With DFT (r2SCAN), we obtain for Hf2Sn4Ta2O13 (No. 1) a shear modulus of 65 GPa and a Young's modulus of 163 GPa.
Calculations on Sr2Ru2O7 (No. 227) with DFT (r2SCAN) yield a shear modulus of 87 GPa and a Young's modulus of 222 GPa.
Calculations on InSn3Sb (No. 166) with r²SCAN+rVV10 yield a shear modulus of 24 GPa and a Young's modulus of 60 GPa.
With DFT (r2SCAN), we obtain for Fe3B2 (P4/mbm) a shear modulus of 159 GPa and a Young's modulus of 389 GPa.
Calculations on ordered GaSb0.5P0.5 (No. 122) with DFT (r2SCAN) yield a shear modulus of 45 GPa and a Young's modulus of 110 GPa.
With DFT (r2SCAN), we obtain for Ba2ZnMoO6 (No. 166) a shear modulus of 56 GPa and a Young's modulus of 145 GPa.
Calculations on Na2InBi (No. 225) with r²SCAN+rVV10 yield a shear modulus of 21 GPa and a Young's modulus of 51 GPa.
Calculations on ZrTi2NbVN5 (R3m) (no spin) with DFT (r2SCAN) yield a shear modulus of 136 GPa and a Young's modulus of 353 GPa.
With DFT (r2SCAN), we obtain for MoRu3P2 (No. 26) a shear modulus of 124 GPa and a Young's modulus of 323 GPa.
Calculations on B5C36N5 (P3m1) with DFT (r2SCAN) yield a shear modulus of 108 GPa and a Young's modulus of 259 GPa.
Calculations on CsFe12Si16O48 (No. 3) with r²SCAN+U+rVV10 yield a shear modulus of 31 GPa and a Young's modulus of 78 GPa.
Calculations on ordered W0.5Mo0.5Re2C2 (No. 187) with DFT (r2SCAN) yield a shear modulus of 276 GPa and a Young's modulus of 675 GPa.
With DFT (r2SCAN), we obtain for V12Cu3Ga4AlN4 (No. 146) a shear modulus of 140 GPa and a Young's modulus of 347 GPa.
With DFT (r2SCAN), we obtain for K4Ti2NH2OF15 (No. 1) a shear modulus of 8 GPa and a Young's modulus of 21 GPa.
Calculations on Hf2V3FeC2 (No. 99) with DFT (r2SCAN) yield a shear modulus of 123 GPa and a Young's modulus of 301 GPa.
Calculations on La2MnCo17Ge4Si4 (No. 69) with DFT (r2SCAN) yield a shear modulus of 70 GPa and a Young's modulus of 185 GPa.
With DFT (r2SCAN), we obtain for Fe11Si5 (No. 221) a shear modulus of 106 GPa and a Young's modulus of 276 GPa.
Calculations on K2Mn3F9 (Cmmm) with r²SCAN+U yield a shear modulus of 32 GPa and a Young's modulus of 84 GPa.
Calculations on FeGe2 (Fm-3m) with DFT (r2SCAN) yield a shear modulus of 27 GPa and a Young's modulus of 72 GPa.
Calculations on Zr3Nb4N8 (No. 8) with DFT (r2SCAN) yield a shear modulus of 170 GPa and a Young's modulus of 419 GPa.
Calculations on Ag2BiIO6 (P-1) with r²SCAN+rVV10 yield a shear modulus of 20 GPa and a Young's modulus of 55 GPa.
With DFT (r2SCAN), we obtain for Cs4ScMg3Mn4Bi8 (No. 131) a shear modulus of 11 GPa and a Young's modulus of 27 GPa.
With r²SCAN+U, we obtain for MnPoO3 (Pbca) a shear modulus of 22 GPa and a Young's modulus of 61 GPa.
Calculations on AlBO3 (No. 15) with DFT (r2SCAN) yield a shear modulus of 191 GPa and a Young's modulus of 461 GPa.
With r²SCAN+rVV10, we obtain for NbVS4 (Pmma) a shear modulus of 31 GPa and a Young's modulus of 76 GPa.
Calculations on Si3B22C4 (No. 8) with DFT (r2SCAN) yield a shear modulus of 183 GPa and a Young's modulus of 431 GPa.
Calculations on BiCrO3 (No. 161) with DFT (r2SCAN) yield a shear modulus of 76 GPa and a Young's modulus of 193 GPa.
With DFT (r2SCAN), we obtain for ThNi2Rh3 (No. 191) a shear modulus of 77 GPa and a Young's modulus of 206 GPa.
With DFT (r2SCAN), we obtain for SrThN2 (No. 166) a shear modulus of 72 GPa and a Young's modulus of 181 GPa.
Calculations on Cu3MnRh4O9 (No. 187) with r²SCAN+U yield a shear modulus of 47 GPa and a Young's modulus of 130 GPa.
Calculations on LuFe4As2 (No. 136) with DFT (r2SCAN) yield a shear modulus of 35 GPa and a Young's modulus of 96 GPa.
Calculations on Sr2MoO4 (P21/c) with r²SCAN+U yield a shear modulus of 58 GPa and a Young's modulus of 151 GPa.